DFT results

When the product complex of the gas-phase protolysis Pt(CH3)3Cp + HI → Pt(CH3)3I + CpH (singlet) is calculated with ωB97M-V//ωB97X-D3(BJ) (remark: not checked against measurements), the enthalpy change from the free reactants at 298 K is -52.0 kJ mol⁻¹.